Calculated properties

Q: What does DFT-r2SCAN give for Mg5NiPd6 (space group Immm)?
A: The mean Bader charge on magnesium atoms is 1.59 e, the mean Bader charge on nickel atoms is 0.05 e and the mean Bader charge on palladium atoms is -1.33 e.

Q: What does DFT-r2SCAN give for Sr4Ga2Si5 (space group P2/m)?
A: The Ga-site Vzz is 5.80 ×10²¹ V/m², the electric field gradient asymmetry η at the gallium nucleus is 0.58, the Ga NQCC (absolute value) is 24.0 MHz and the highest-frequency Ga NQR line is 12.7 MHz.

Task: estimate the DFT-r2SCAN result for Rb5Co2O4 (space group P-1).
Answer: elastic tensor component C24 2.5 GPa, elastic tensor component C25 -2.0 GPa, elastic tensor component C26 0.4 GPa, elastic tensor component C34 0.5 GPa, elastic tensor component C35 -1.0 GPa and elastic tensor component C36 -3.5 GPa

Task: estimate the r2SCAN+U result for BiMnO(AsO4) (space group P-1).
Answer: shear modulus 31.4 GPa, elastic modulus (E) 80.5 GPa, Poisson's ratio σ 0.28, mass per unit volume 6.25 g/cm³, B 57.0 GPa and universal anisotropy 2.1

Q: What does DFT-r2SCAN give for PdSe2Br (space group P2/m)?
A: The dNN(Se–Se) is 2.35 Å, the Pd–Se nearest-neighbor distance is 2.52 Å and the Pd–Br nearest-neighbor distance is 2.69 Å.

Task: estimate the DFT-r2SCAN result for NiPt3Sn (space group Pnma).
Answer: cell volume per atom 15 Å3/atom

Q: What does r2SCAN+rVV10 give for Rb2Tl3InCl6 (space group C2/m)?
A: The electron band mass is 0.49 m₀.

Q: What does DFT-r2SCAN give for V5Co (space group Cmmm)?
A: The magnetisation μ0M is 0.037 T and the P(EF) is 27 %.